DFT results

bare W(110), tetrakis(dimethylamido)hafnium adsorbed on a full inhibitor layer of C6H6 (bound by C6H6 → C6H5* + ½ H2; 2.7 per nm²), less one molecule per cell,, 1.48 nm² cell; r2SCAN+rVV10; shortest adsorbate–surface N–W distance (N of the adsorbate, W of the surface): 2.27 angstrom; precursor Hf height relative to the top of the undisturbed layer (highest heavy atom): 1.2 angstrom; adsorbate net charge from Bader analysis: -0.09 e